Calculated properties

* Si, Al-Al pair (Al_{Si}–Al_{Si}), charge -1, spin 1/2, about D3d symmetry, nucleus: Si with 4 Si at 2.36 Å, 4.37 Å from the atom with the most spin, mean of 6 alike: hybrid DFT (HSE06) spin-up minus spin-down electron count in the atom's Voronoi cell -0.001 electrons
* MFM capacitor at V = 0 (film: Pca21 Hf0.5Zr0.5O2 (001), both electrodes: Mo (110)), 8 cation planes thick, ordered alloy, bcc Mo strained to fit the film, abrupt single-domain model, polarization counted from cubic fluorite, with 1 O added for each outermost cation at its top interface, polarized away from the top interface: r2SCAN+rVV10 (remark: not checked against measurements) out-of-plane internal field E_int in the film (positive if parallel to the polarization) -3.2 MV/cm
* WCl5 adsorbed on H-terminated 4H-SiC(0001), with one H on each top Si atom, coverage 1.02 per nm², intact: r2SCAN+rVV10 (remark: not checked against measurements) adsorption energy E_ads (negative = exothermic) -0.36 eV
* Mo(100) with one Mo atom 1.4 Å below the surface replaced by B: BEEF-vdW on rescaled rev-vdW-DF2 geometries (remark: the same calculation in rev-vdW-DF2 missed its lab check on pure metals; a whole plane shifted sideways, so it may depend on the slab's size) reaction energy of B-for-Mo substitution by BH3 gas, with 3/2 H2(g) and solid Mo as by-products -0.27 eV, energy of the impurity at this site relative to the same kind of site 4.6 Å deep (negative means more stable here) -1.72 eV